Formula & Case & Functional & Remark & Result \\
\hline
amorphous In-Ga oxide (In:Ga = 1:5) & Ga atom (bonded to 4 O; 3.52 Å from the defect) at interstitial H (charge +1; as a hydroxyl; nearest metals Ga at 2.3 Å, Ga at 2.5 Å, In at 2.8 Å, Ga at 2.8 Å and In at 3.3 Å) & DFT (r2SCAN) & such values missed their lab check; a learned potential made the glass; includes a lasting rearrangement of the glass & ⁷¹Ga quadrupole coupling C_Q (eQV_zz/h) 17.7 MHz; quadrupole asymmetry parameter η 0.79 \\
amorphous Ga-Zn oxide (Ga:Zn = 1:2) & Ga atom (bonded to 4 O at 1.83 to 1.88 Å), defect-free, quenched sample 3 & DFT (r2SCAN) & such values missed their lab check; a learned potential made the glass & ⁷¹Ga quadrupole coupling C_Q (eQV_zz/h) 17.0 MHz; quadrupole asymmetry parameter η 0.71 \\
amorphous multicomponent oxide with In, Ga and Zn cations in a mole ratio of 3:2:1 & Ga atom (bonded to 4 O at 1.82 to 1.86 Å), defect-free quenched configuration #4 & HSE06 on r²SCAN geometries & such values missed their lab check; a learned potential made the glass & ⁷¹Ga quadrupole coupling C_Q (eQV_zz/h) -16.7 MHz \\
amorphous GaZnO_x (Ga/Zn = 5/1) & Ga atom (bonded to 5 O; to 4 O without the defect; 3.95 Å from the defect) at an O vacancy (charge +2; the missing O was bonded to 3 Ga; nearest metals Ga at 2.2 Å, Ga at 2.3 Å, Ga at 2.4 Å, Ga at 2.9 Å and Ga at 3.3 Å) & DFT (r2SCAN) & such values missed their lab check; a learned potential made the glass & ⁷¹Ga quadrupole coupling C_Q (eQV_zz/h) -15.1 MHz; quadrupole asymmetry parameter η 0.82 \\
Ga$_2$O$_3$ in the amorphous state & Ga atom (bonded to 5 O; 3.91 Å from the defect) (the higher in coupling of 2 such) at an O vacancy holding one H (charge +1; as H on metal; the missing O was bonded to 3 Ga; nearest metals Ga at 1.7 Å, Ga at 1.9 Å, Ga at 2.8 Å, Ga at 2.9 Å and Ga at 3.2 Å) & HSE06 on r²SCAN geometries & such values missed their lab check; a learned potential made the glass & ⁷¹Ga quadrupole coupling C_Q (eQV_zz/h) -19.9 MHz \\
amorphous multicomponent oxide with In, Ga and Zn cations in a mole ratio of 1:2:1 & Ga atom (bonded to 5 O; 3.92 Å from the defect) at an O vacancy holding one H (charge +1; as H on metal; the missing O was bonded to 1 In and 2 Ga; nearest metals Ga at 1.9 Å, In at 2.1 Å, Ga at 2.4 Å, Zn at 2.8 Å and In at 3.6 Å) & LAK on r²SCAN geometries & such values missed their lab check; a learned potential made the glass & ⁷¹Ga quadrupole coupling C_Q (eQV_zz/h) 19.9 MHz \\
amorphous Ga-Zn oxide (Ga:Zn = 2:1) & Ga atom (bonded to 4 O; 3.59 Å from the defect) at an O vacancy (charge +2; the missing O was bonded to 2 Ga and 1 Zn; nearest metals Zn at 1.8 Å, Ga at 2.1 Å, Ga at 2.6 Å, Zn at 3.0 Å and Ga at 3.3 Å) & HSE06 on r²SCAN geometries & such values missed their lab check; a learned potential made the glass & ⁷¹Ga quadrupole coupling C_Q (eQV_zz/h) -20.8 MHz \\
amorphous multicomponent oxide with In, Ga and Zn cations in a mole ratio of 2:1:2 & Ga atom (bonded to 5 O; 3.57 Å from the defect) at an O vacancy holding one H (charge +1; as H on metal; the missing O was bonded to 2 In and 1 Ga; nearest metals In at 2.0 Å, Ga at 2.0 Å, In at 2.1 Å, Ga at 3.2 Å and Zn at 3.6 Å) & DFT (r2SCAN) & such values missed their lab check; a learned potential made the glass; includes a lasting rearrangement of the glass; the sign means little, as η is near 1 & ⁷¹Ga quadrupole coupling C_Q (eQV_zz/h) -16.7 MHz; quadrupole asymmetry parameter η 0.95 \\
amorphous InGaO_x (In/Ga = 1/2) & Ga atom (bonded to 5 O at 1.90 to 2.00 Å), defect-free quenched configuration #3 & DFT (r2SCAN) & such values missed their lab check; a learned potential made the glass & ⁷¹Ga quadrupole coupling C_Q (eQV_zz/h) 13.5 MHz; quadrupole asymmetry parameter η 0.33 \\
amorphous In-Ga-Zn oxide (In:Ga:Zn = 1:3:2) & Ga atom (bonded to 4 O; 3.80 Å from the defect) at an O vacancy holding one H (charge -1; as H on metal; the missing O was bonded to 2 Ga and 1 Zn; nearest metals Ga at 1.5 Å, Ga at 1.6 Å, Zn at 2.0 Å, Ga at 3.5 Å and Zn at 3.5 Å) & LAK on r²SCAN geometries & such values missed their lab check; a learned potential made the glass; metals trap two of the electrons, and in HSE06 such forms are almost never as stable as charge +1 & ⁷¹Ga quadrupole coupling C_Q (eQV_zz/h) -14.7 MHz \\
amorphous multicomponent oxide with In, Ga and Zn cations in a mole ratio of 1:4:1 & Ga atom (bonded to 5 O; 3.66 Å from the defect) at interstitial H (charge +1; as a hydroxyl; nearest metals Ga at 2.4 Å, Ga at 2.4 Å, Ga at 2.7 Å, In at 3.1 Å and Ga at 3.1 Å) & LAK on r²SCAN geometries & such values missed their lab check; a learned potential made the glass & ⁷¹Ga quadrupole coupling C_Q (eQV_zz/h) 19.5 MHz \\
amorphous In-Ga-Zn oxide (In:Ga:Zn = 2:1:3) & Ga atom (bonded to 4 O; 3.04 Å from the defect) at interstitial H (charge -1; as H on metal; nearest metals Zn at 1.6 Å, Zn at 1.7 Å, Ga at 2.5 Å, Zn at 2.5 Å and Ga at 3.0 Å) & DFT (r2SCAN) & such values missed their lab check; a learned potential made the glass; usually not the lowest form at this charge & ⁷¹Ga quadrupole coupling C_Q (eQV_zz/h) 19.6 MHz; quadrupole asymmetry parameter η 0.88 \\
amorphous GaZnO_x (Ga/Zn = 1/1) & Ga atom (bonded to 4 O at 1.82 to 1.88 Å) (the higher in coupling of 2 such), defect-free quenched configuration #3 & HSE06 on r²SCAN geometries & such values missed their lab check; a learned potential made the glass & ⁷¹Ga quadrupole coupling C_Q (eQV_zz/h) 14.2 MHz \\
amorphous InGaO_x (In/Ga = 2/1) & Ga atom (with a share of the trapped electrons; neighbours O at 1.82, 1.95 and 2.02 Å; nearest metal Ga at 2.49 Å; 2.31 Å from the defect) at an O vacancy holding one H (charge -1; as H on metal; the missing O was bonded to 2 In and 2 Ga; nearest metals In at 1.9 Å, Ga at 2.1 Å, In at 2.2 Å, Ga at 2.3 Å and Ga at 3.4 Å) & HSE06 on r²SCAN geometries & such values missed their lab check; a learned potential made the glass; it may ionize in a larger cell; metals trap two of the electrons, and in HSE06 such forms are almost never as stable as charge +1; includes a lasting rearrangement of the glass; the sign means little, as η is near 1 & ⁷¹Ga quadrupole coupling C_Q (eQV_zz/h) 26.9 MHz; quadrupole asymmetry parameter η 0.93 \\
amorphous In-Ga-Zn oxide (In:Ga:Zn = 2:3:1) & Ga atom (bonded to 4 O at 1.79 to 1.95 Å), defect-free, quenched sample 4 & DFT (r2SCAN) & such values missed their lab check; a learned potential made the glass & ⁷¹Ga quadrupole coupling C_Q (eQV_zz/h) -17.8 MHz; quadrupole asymmetry parameter η 0.81 \\
amorphous multicomponent oxide with In, Ga and Zn cations in a mole ratio of 1:3:6 & Ga atom (bonded to 4 O; 3.92 Å from the defect) at an O vacancy holding two H (charge 0; as two H on metals; the missing O was bonded to 2 Ga and 1 Zn; nearest metals Ga at 1.8 Å, Ga at 1.9 Å, Zn at 2.5 Å, Ga at 2.6 Å and Zn at 3.2 Å) & DFT (r2SCAN) & such values missed their lab check; a learned potential made the glass; the sign means little, as η is near 1 & ⁷¹Ga quadrupole coupling C_Q (eQV_zz/h) 16.3 MHz; quadrupole asymmetry parameter η 0.94 \\
amorphous InGaZnO4 of low density (5.24 g/cm³) & Ga atom (bonded to 4 O; 3.56 Å from the defect) at an O vacancy with one H 2.4 Å away (charge -1; as H on metal; the missing O was bonded to 1 Ga and 2 Zn; the metals nearest to the vacant site are Zn at 1.5 Å, Ga at 1.6 Å, Zn at 1.6 Å, Zn at 3.5 Å and Ga at 3.6 Å) & HSE06 on r²SCAN geometries & such values missed their lab check; a learned potential made the glass; metals trap two of the electrons, and in HSE06 such forms are almost never as stable as charge +1 & ⁷¹Ga quadrupole coupling C_Q (eQV_zz/h) 20.7 MHz \\
amorphous InGaO_x (In/Ga = 3/1) & Ga atom (bonded to 4 O; 3.53 Å from the defect) at interstitial H (charge +1; as a hydroxyl; nearest metals Ga at 2.2 Å, In at 2.6 Å, In at 2.6 Å, In at 2.7 Å and In at 2.7 Å) & HSE06 on r²SCAN geometries & such values missed their lab check; a learned potential made the glass; the sign means little, as η is near 1 & ⁷¹Ga quadrupole coupling C_Q (eQV_zz/h) -9.1 MHz \\